First-principles data

As2CaSr2 (Ibam), (0 0 1) surface plane by r2SCAN+rVV10 → E_surf 0.72 J/m²
K2O4Zn3 (C2/c), (2 0 -1) surface plane by DFT (r2SCAN) → E_surf 0.67 J/m²
InLuO3 (R-3), (01-12) surface plane by DFT (r2SCAN) → E_surf 1.30 J/m²
Cu2ScSe3 (C2/m), (1 0 -1) surface plane by DFT (r2SCAN) → E_surf 0.32 J/m²
Co3Y (R-3m), (01-12) surface plane by DFT (r2SCAN) → E_surf 1.70 J/m²
Cu2Sb (dicopper antimonide) (P4/nmm), (0 0 1) surface plane by r2SCAN+rVV10 → E_surf 0.71 J/m²
Bi2O5Te (Aem2), (1 0 0) surface plane by DFT (r2SCAN) → E_surf 0.17 J/m²
Ge3Nb2Zr3 (P63/mcm), (0001) surface plane by DFT (r2SCAN) → E_surf 1.98 J/m²